K₂TeBr₄ (I4/mmm, No. 139); DFT-PBEsol; stiffness matrix element C33: 17.09 GPa; stiffness matrix element C44: 3.99 GPa; νH: 0.274; polycrystalline longitudinal sound velocity: 2.299 km/s; transverse sound velocity vt of the polycrystalline aggregate: 1.284 km/s; Debye temperature derived from elastic moduli: 130.0 K
Ta2NbW3C3 (P3m1); PET-OMat-S (machine-learned potential); bulk elastic modulus: 262 GPa
Ti₅VNiPd (Pmm2, No. 25), (100) plane strained biaxially by +4.5%; DFT-HSE06; lowest zone-center optical phonon frequency (negative if imaginary): 123.0 cm^-1
CsRb3Sr2Ca2As4 (Fmm2), at 0.5 GPa; DFT-PBEsol (remark: without LO-TO splitting); highest Γ-point phonon frequency: 208 cm^-1